We ran optB88-vdW//r2SCAN+rVV10 on the reaction InMe3 → InC2H6* + CH3* (InMe3 = trimethylindium) on amorphous Al2O3 with 7.2 OH per nm² (1.11 nm² cell) (remark: r2SCAN+rVV10 missed its lab check on barriers; includes a surface proton's move; one patch of a glass that a learned potential made; the slab has a lower form) and found that its transition-state energy relative to the adsorbed state is 0.36 eV.
We ran ωB97X-D3(BJ) on the gas-phase TS connecting the reactants HCl and Si(NH<sub>2</sub>)(OSiH<sub>3</sub>)<sub>3</sub> with the products NH<sub>3</sub> and SiCl(OSiH<sub>3</sub>)<sub>3</sub> (singlet path; second reactant: a molecular model of an amino group on oxide; surface modeled: silicon oxynitride) and found that its length of the developing silicon–chlorine bond is 2.67 Å and its forming-bond Si-Cl Mayer BO is 0.41.
We ran DFT (LDA) on the 8-formula-unit SrHfO<sub>3</sub> perovskite supercell with 1 La substituted for Sr and 1 N for O (minimum-energy configuration among those sampled, fully optimized, Pm symmetry, a ≤ b ≤ c in pseudocubic notation, monodomain, clamped-cell response at 0 K) (remark: not checked against measurements) and found that its large-signal ε<sub>r</sub> (E ∥ c, ±1 MV/cm) is 31.4, its P<sub>ind</sub> along c (E = 1 MV/cm) is 2.69 μC cm⁻² and its energy storage density at 1 MV/cm along c is 1.35 J/cm³.
We ran one-shot HSE06 on r2SCAN+rVV10 orbitals and geometries on a slab model of the monoclinic Hf<sub>0.5</sub>Zr<sub>0.5</sub>O<sub>2</sub> (100) surface (P21/c, free-standing, 6 cation layers) (alternating Hf/Zr layers, coverage of 1 HCl per 27 Å² surface cell on each side) (remark: this method missed its lab check; sensitive to the arrangement of H; the k-mesh can miss a band edge) and found that its ionization energy (IE) from the bulk VBM to the higher of the two faces' vacuum levels is 9.45 eV and its ionisation energy I from bulk E<sub>v</sub> at the face with lower E<sub>vac</sub> is 9.41 eV.